DFT results

bare W(110), reaction Mo(cht)(CO)3 → Mo(cht)(CO)2* + CO* (Mo(cht)(CO)3 = tricarbonyl(cycloheptatriene)molybdenum) at a full inhibitor layer of acetylacetone (enol) (bound by Hacac → C5H7O2* + ½ H2; 2.7 per nm²), 1.48 nm² cell, gas at 10 Pa by transition-state theory on r2SCAN+rVV10 (remark: not checked against measurements; from a constrained structure, not a true saddle; other bonds change too; the top may be a constrained point on the way into the layer; with estimated vibrations) → Arrhenius activation energy of the surface reaction starting from the adsorbed state at 250 °C 1.66 eV, log₁₀ of the Arrhenius prefactor for the surface reaction starting from the adsorbed state, in s⁻¹, at 250 °C 9.4, log10 of the forward rate constant from the adsorbed state (s⁻¹) at 250 °C -6.6, log10 of the backward rate constant (s⁻¹) at 250 °C -6.0, log10 of the reactive sticking coefficient at 250 °C -19.3
the gas-phase dissociative ionization e⁻ + MoF → Mo⁺ + F + 2 e⁻ by B2GP-PLYP-D3(BJ)//ωB97X-D3(BJ) (remark: not checked against measurements) → thermochemical reaction threshold ΔE(0 K) 11.81 eV
Cu4Si4Zr3 (space group Immm, No. 71), r2SCAN structure, axes a < b < c by HSE → average carrier speed at the Fermi level 5.33 ×10⁵ m/s
gas-phase dissociative electron attachment e⁻ + SnMe2(NMe2) → SnMe(NMe2) + CH3⁻ by r2SCAN-D4//ωB97X-D3(BJ) (remark: not checked against measurements) → thermochemical reaction threshold ΔE(0 K) 1.30 eV
the gas-phase dissociative electron attachment e⁻ + Hf(NH2)2 → Hf(NH2) + NH2⁻ by r2SCAN-D4//ωB97X-D3(BJ) (remark: not checked against measurements; the spin-orbit correction may lower a closed shell slightly too much) → thermochemical reaction threshold ΔE(0 K) 3.64 eV
the reaction SiH4* → SiH3* + H* on Si-terminated C54-TiSi2(111) precovered with 8.8 Br per nm², 1.36 nm² cell by harmonic transition-state theory on RPBE//rev-vdW-DF2 (remark: the surface itself rearranges; the layer rearranges into a lower form than its reference; the layer has a lower arrangement that the search missed; the barrier may be too high, as the path starts above the reactants' lowest state; counts from the reactant's rearranged layer; the top may be too high, as its layer is in a higher form than the reactant's; the search may have missed a lower arrangement of the layer; may include a further rebuilding of the surface; the layer is metastable; the reactant is unbound in this method, so this means little) → 200 °C forward rate constant, log10(k/s⁻¹) -11.9, 300 °C forward rate constant, log10(k/s⁻¹) -8.0, 400 °C forward rate constant, log10(k/s⁻¹) -5.2
amorphous InGaZnO4 cooled from the melt at 270 K/ps, O atom (bonded to 1 In and 2 Ga; 3.11 Å from the defect) at an O vacancy (charge 0; the missing O was bonded to 2 In, 1 Ga and 1 Zn; nearest metals Ga at 1.5 Å, Zn at 2.2 Å, In at 2.3 Å, In at 2.8 Å and Ga at 3.3 Å) by r²SCAN (remark: not checked against measurements; a learned potential made the glass; with the core hole its sign may differ) → initial-state O 1s core-level binding energy shift relative to the O average in the defect-free film -0.12 eV, initial-state contribution to the O 1s binding energy shift, referenced to the same atom with no defect present -0.29 eV
amorphous Ga-Zn oxide (Ga:Zn = 1:2), O atom (bonded to 2 Ga and 1 Zn at 1.82 to 1.94 Å), defect-free, quenched sample 1 by LAK on r2SCAN geometries (remark: such values missed their lab check; a learned potential made the glass; the sign means little, as η is near 1) → ¹⁷O quadrupole coupling constant (C_Q) 4.30 MHz
cubic diamond (C), substitutional magnesium (Mg(C)), charge +1, spin 3/2, about Td symmetry, nucleus: Mg with 12 C at 1.87 to 2.56 Å, part of the defect, 1.87 Å from the atom with the most spin by HSE → ²⁵Mg nuclear quadrupole coupling constant 0.00 MHz, N↑ − N↓ in the atom's Voronoi cell 0.193 electrons, spin-up minus spin-down s occupation in the atom's PAW sphere -0.015 electrons, net p-electron spin within the atom's projector augmented-wave sphere 0.124 electrons, integrated d spin density inside the atomic PAW sphere 0.056 electrons
single Ta atom on freestanding 1T-ZrS2 monolayer with two S vacancies at nearest sites on opposite faces by r2SCAN+rVV10 (remark: not checked against measurements; the empty opening is metastable; a trap on the path costs more to leave) → barrier to cross the sheet from its landing position 1.31 eV
gas-phase reaction AsH2(iPr) → AsH3 + propene by ωB97M-V//PBE0-D3(BJ) (remark: not checked against measurements) → reaction enthalpy at 298 K 87.5 kJ mol⁻¹, reaction Gibbs energy, Δ_rG, at T = 298 K and p = 1 bar 43 kJ mol⁻¹, reaction Gibbs energy, Δ_rG, at T = 500 K and p = 1 bar 12 kJ mol⁻¹, reaction Gibbs energy, Δ_rG, at T = 700 K and p = 1 bar -18 kJ mol⁻¹
Sr2Au6Ga3 (space group R-3c), r2SCAN structure by LAK + Boltzmann transport with a constant mean free path (remark: not checked against measurements) → three-axis-averaged transverse orbital Δρ/ρ(0) at Bℓ = 100 T nm (ℓ the mean free path) 4.3 %, three-axis-averaged transverse orbital Δρ/ρ(0) at Bℓ = 1000 T nm (ℓ the mean free path) 82 %, relative resistivity change from orbital motion in a longitudinal magnetic field, averaged over three axes at Bℓ = 100 T nm 2.3 %, relative resistivity change from orbital motion in a longitudinal magnetic field, averaged over three axes at Bℓ = 1000 T nm 31 %
Br adatom on Mo(110) already carrying 10.7 O atoms/nm², 1.12 nm² cell by optB88-vdW//rev-vdW-DF2 (remark: the same calculation in rev-vdW-DF2 missed its lab check on clean surfaces; the layer has a lower arrangement that the search missed) → adsorption energy ΔE_ads (exothermic negative) -3.57 eV, E_ads − E_ads(clean surface), positive if weaker 0.45 eV
cerium-doped ZrO2 in the polar Pca2_1 phase, Ce on 6.25% of cation sites, (001) film at 0% biaxial strain, one quasi-random Zr30Ce2O64 cell, uniform polarization reversal with oxygen crossing the cation planes, through Pbcm by r²SCAN (remark: not checked against measurements) → polarization switching barrier 145.5 meV per formula unit, total energy change on polarization reversal with the dopant configuration frozen -0.1 meV per formula unit, P_s = ΔP/2 along the c axis 69.8 μC/cm2
aqueous GaCl2(H2O)-PH2 + OH⁻ reaction (Ga–P cleavage, GaP cluster model), 3 further explicit waters, etchant at 1 mol/L, hydrolysis by PBE0-D3(BJ)/SMD//B3LYP-D4 (remark: this method missed its lab check; the metal has fewer neighbors than in many solids, so may react far more easily than its film; the metal may hold too few waters; ωB97M-V's barriers on metals are below measured ones) → ΔG‡ at 25 °C (maximum rise in G from the reactants or any prior minimum) 108.0 kJ mol⁻¹, log10 of the pseudo-first-order Eyring rate constant per bond in s⁻¹ at 25 °C and 1 mol/L etchant -6.1
(0001) surface of β-Si3N4 covered by 6.0 NH2 and 6.0 NH per nm², reaction N-H* + N-SiH(NMe2)2* → (N)2SiH(NMe2)* + HNMe2 (later ligand exchange; following N-H* + SiH(NMe2)3 → N-SiH(NMe2)2* + HNMe2; the grafted Si is bonded to one NH of the surface), 1.50 nm² cell by ωB97M-V//r2SCAN+rVV10 with a CCSD(T) cluster correction (remark: not checked against measurements; may be largely strain) → reaction energy ΔE_r to the isolated products 1.40 eV, ΔE_r to the adsorbed product state, prior to desorption 1.11 eV, desorption energy of the gaseous product 0.29 eV
COOH/RhAl(110) with mixed Al/Rh termination by rev-vdW-DF2 → adsorbate net charge from Bader charge analysis -0.60 e, adsorption-induced work function change at a coverage of one adsorbate per 1.01 nm² 0.06 eV, top harmonic vibrational frequency of the adsorbed species 3598 1/cm
am-In2O3, O atom (neighbours In at 2.11 Å (which has 5 O), In at 2.13 Å (6 O), In at 2.16 Å (6 O), In at 2.44 Å (5 O)), defect-free, quenched sample 4, 1 eV broadening, energy scale calibrated to ZnO's measured peak by r2SCAN with half a core hole (remark: such values missed their lab check; a learned potential made the glass) → photon energy at which the O K-edge absorption cross section first reaches 0.25 Mb 531.48 eV, center of gravity of the O K-edge absorption from 528 to 548 eV 538.45 eV, X-ray absorption peak energy E_p (O K edge, 1st of 2 peaks) 533.5 eV, hν at the 2nd of 2 O K-edge absorption maxima 540.1 eV
Cl on N's site in free-standing monolayer ZrNCl (β) by rev-vdW-DF2 (remark: depends on the cell's size; a carrier spreads over the cell; the same atoms are lower as another defect; such values missed their lab check) → (+1/0) donor level above the valence band 1.48 eV, (+1/0) donor level below the conduction band 0.43 eV, position of the +1/0 defect transition level relative to E_vac -5.40 eV
Sn–O bond cleavage in Sn(OH)3-OSn(OH)3 (SnO2 cluster model) by two HF molecules in aqueous solution, 3 further explicit waters, etchant at 1 mol/L, its parts already together, a path on which the metal first binds the new group by ωB97M-V/SMD//B3LYP-D4 (remark: this method missed its lab check; the metal has fewer neighbors than in many solids, so may react far more easily than its film; the metal may hold too few waters; ωB97M-V's barriers on metals are below measured ones; forms with a further bridge, which can be much lower, were left out) → in vacuo electronic energy contribution to the free energy of activation at 25 °C 52.8 kJ mol⁻¹, continuum solvation term of the activation Gibbs energy ΔG‡ at 25 °C 4.9 kJ mol⁻¹, zero-point energy contribution to the Gibbs free energy of activation at 25 °C 4.5 kJ mol⁻¹, thermal enthalpy term in the activation free energy at 25 °C -1.5 kJ mol⁻¹, activation entropy term −TΔS‡ at 25 °C 2.8 kJ mol⁻¹
CuH(acac) + AlH2(acac) product channel of the gas-phase Cu(acac)2 + AlH3 reaction, acac: acetylacetonate by transition-state theory with Eckart tunneling on ωB97M-V//ωB97X-D3(BJ) (remark: not checked against measurements; in ωB97M-V at 300 °C it's limited by collisions, so only an upper bound; a far lower saddle may exist; overstated, as the saddle lies below the reactants) → log₁₀ reaction probability per collision (100 °C, high-pressure limit) 0.0, log₁₀ reaction probability per collision (200 °C, high-pressure limit) 0.0, log₁₀ reaction probability per collision (300 °C, high-pressure limit) 0.0, log₁₀ reaction probability per collision (400 °C, high-pressure limit) 0.0
gas-phase dissociative ionization e⁻ + Mo(NtBu)2Me2 → Mo(NtBu)2Me⁺ + CH3 + 2 e⁻ by r2SCAN-D4//ωB97X-D3(BJ) (remark: not checked against measurements) → thermochemical reaction threshold ΔE(0 K) 9.22 eV
60°-aligned WSe2 (bottom)/MoSe2 (top) heterobilayer with stacking order AbA-BaB, sites lettered from the bottom, anions in capitals, strained to a common lattice, in an applied vertical field D/ε0, positive upward, atoms held fixed by r2SCAN+rVV10 (remark: not checked against measurements) → frozen-ion polarizability normal to the layers per area divided by the vacuum permittivity ε_0 (slope of potential jump vs. field) 11.10 Å
the gas-phase reaction BMe2(dmp) → BMe2 + dmp, dmp: 3-dimethylaminopropyl by ωB97M(2)//PBE0-D3(BJ) (remark: not checked against measurements) → bond dissociation enthalpy (BDE) at 298 K 497.0 kJ mol⁻¹
am-Ga2O3, Ga atom (neighbours O at 1.85, 1.89, 1.95 and 2.32 Å; nearest metal Ga at 2.89 Å; 2.04 Å from the defect) with the most spin in its sphere at an O vacancy holding one H (charge 0; as H on metal; the missing O was bonded to 3 Ga; nearest metals Ga at 1.6 Å, Ga at 2.0 Å, Ga at 2.1 Å, Ga at 3.3 Å and Ga at 3.4 Å) by HSE06 on r2SCAN geometries (remark: a learned potential made the glass; this form is never the stable one in HSE06) → s-like net spin within the atom's PAW radius 0.095 electrons, α minus β p-electron population in the atom's PAW sphere 0.085 electrons, on-site d spin population (PAW sphere) 0.014 electrons
conversion of one adsorbed C2H2 to 2 adsorbed CH species on the rhodium (111) surface precovered by CO at an areal density of 6.0 per nm², 1.01 nm² cell by RPBE//rev-vdW-DF2 (remark: not checked against measurements) → reaction energy relative to isolated adsorbed species, without coadsorbate interactions -0.38 eV
bare TiN(100), reaction CF3COOH → O2CCF3* + H* (with the H going to the surface's N), 1.16 nm² cell by r2SCAN+rVV10 → interatomic distance across the newly formed H–N bond in the relaxed product 1.02 Å
monoclinic HfO2 (space group P21/c), interstitial Mo, charge -3, spin 1/2, about C1 symmetry, nucleus: O with 3 Hf at 2.05 to 2.10 Å, 2.97 Å from the atom with the most spin by r2SCAN on HSE06 geometries (remark: this charge is never the stable one; in a test radical the isotropic part was over 25% off the all-electron value) → a_iso(¹⁷O) -33.8 MHz, ¹⁷O dipolar hyperfine coupling T (A∥ = a_iso + 2T) -6.89 MHz
a shorted capacitor of polar (Pca21) HfO2 (001) between IrAl(110) electrodes, 8 cation planes thick, CsCl-type IrAl strained to fit the film, abrupt single-domain model, polarization counted from cubic fluorite, at the interface that the polarization points toward by r2SCAN+rVV10 (remark: not checked against measurements) → interface distance d from the film's terminal cations to the electrode's first atomic layer 2.55 Å, out-of-plane buckling of the electrode's atomic layer adjacent to the film 0.51 Å, areal Bader charge density of the nearer half of the electrode -0.88 e/nm², mean Bader charge on the outermost oxygen atoms of the film -1.33 e, Δz_max of the film's O beyond its outermost cations 0.65 Å
conversion of HF + Sn(OH)3(OSi(OH)3) to Si(OH)4 + SnF(OH)3 in water, undissociated molecules at 1 mol/L in pure water, no explicit solvent by DLPNO-CCSD(T)/CBS//B3LYP-D4 plus ωB97M-V/SMD solvation (remark: checked against only a few measurements; the continuum hydrates HF too weakly) → Gibbs free energy of reaction at 25 °C -26.1 kJ mol⁻¹
gaseous TiCp2Cl2, name: dichlorobis(cyclopentadienyl)titanium by r2SCAN-D4//ωB97X-D3(BJ) (remark: not checked against measurements) → IE_v 8.00 eV, adiabatic ionization energy 7.82 eV, VEA 1.22 eV, EA_adiab 1.68 eV, first VDE of the corresponding monoanion 1.79 eV
rock-salt polymorph of MgO, (001) film at -1% biaxial strain, space group I4/mmm, pseudocubic axes a ≤ b by GGA-PBEsol (remark: not checked against measurements) → unit-cell dimension a 4.168 Å, lattice parameter b 4.168 Å, cell parameter along the c axis 4.237 Å, V per formula unit 18.41 Å³